Simulation summary

crystal & symmetry & case & theory & remark & result \\
\hline
ZrHfSi₂O₈ & Pm, #6 & cell parameters taken from HfZrTi₂O₈ & r²SCAN & - & hole effective mass (harmonic mean over directions) 1.877 m0 \\
POF & P2₁, #4 & - & HSE06+D3 & doubtful & hole effective mass (harmonic mean over directions) 1.190 m0 \\
strontium trisulfide (SrS₃) & Aea2, #41 & (001) plane strained biaxially by +2.4% & r²SCAN & - & hole effective mass (harmonic mean over directions) 0.746 m0; E_strained − E_unstrained 5.060 meV per atom; direction-averaged in-plane stress σip (positive for tension) 1.412 GPa \\
Sc2Si4O11 & P-1 & -0.8% uniaxial strain along [100] & r2SCAN+rVV10 & doubtful & hole effective mass (harmonic mean over directions) 5.538 m0 \\
HP1-silicon disulfide & - & [010], [100] shear strain component = +2.4% & BLYP+D3 & - & hole effective mass (harmonic mean over directions) 1.624 m0; E_strained − E_unstrained 0.651 meV per atom; shear stress σs 0.366 GPa \\
BeCd₆Te₇ (beryllium cadmium telluride) & R3, #146 & - & LDA & - & hole effective mass (harmonic mean over directions) 0.152 m0 \\
PbMn₂F₆ (lead manganese fluoride) & P3̄1m, #162 & - & MS-PBEl & doubtful & hole effective mass (harmonic mean over directions) 3.038 m0 \\
AlGaMgSe₂STe & P1, #1 & - & r²SCAN & doubtful & hole effective mass (harmonic mean over directions) 1.062 m0 \\
GaAl₄P₅ (gallium aluminum phosphide) & I4̄m2, #119 & cell parameters taken from GaAl₄As₅ & r²SCAN & - & hole effective mass (harmonic mean over directions) 0.309 m0; Voigt–Reuss–Hill shear modulus 48.66 GPa; Young's modulus (Voigt–Reuss–Hill average) 112.5 GPa; elastic stiffness coefficient c11 126.1 GPa; elastic stiffness coefficient c12 7.94 GPa \\
strontium pyrotantalate (Sr₂Ta₂O₇) & Cmc2₁, #36 & (001) plane strained biaxially by +2% & r²SCAN & doubtful & hole effective mass (harmonic mean over directions) 1.917 m0 \\
C20H17N3O3 & P1 & at 2 GPa & rVV10 & doubtful & hole effective mass (harmonic mean over directions) 5.983 m0 \\
C₂H₆Hg & P2₁/c, #14 & under 1 GPa & r2SCAN+rVV10 & doubtful & hole effective mass (harmonic mean over directions) 2.582 m0 \\